First-principles data

compound; space group; functional; remark; energy of formation [eV per atom]
ZnInAlTe4; I-4; optB88-vdW; -; -0.44
YRuSi; P-6m2; LDA; doubtful: it relaxed to a cell whose proportions differ from the given one's by over 8%; -0.64